1. tetragonal Mg5PdIn2 (I4/mmm), +1% biaxial strain in (001), no Poisson relaxation: hybrid DFT (HSE06) (remark: doubtful) average DOS within approximately ±0.2 eV of the Fermi level 0.363 states/eV per atom
2. orthorhombic SnH3Br (Cmc21): rVV10 me* 0.39 mₑ
3. hexagonal Ba3Mg3In2Ga (P-62m): SOGGA enthalpy of formation -0.27 eV atom⁻¹
4. cubic Mn2GaS4 (Fd-3m): DFT (PBEsol) (remark: not the ground state; without LO-TO splitting) ω_max(Γ) 350 1/cm
5. Cd3Hg3SSe5 (P3m1): Stillinger-Weber (force field) frequency of the lowest Γ-point optical mode (negative values denote imaginary frequencies) 27.37 1/cm
6. monoclinic CsAuTeSe2 (C2/c): DFT (PBEsol) B0 17 GPa
7. cubic AgSn (Pm-3m): DFT (LDA) volume 20.5 A^3/atom
8. fcc Ar (Fm-3m), pressure: 1.5 GPa: SCAN (remark: doubtful) directionally averaged hole effective mass (harmonic mean) 2.198 mₑ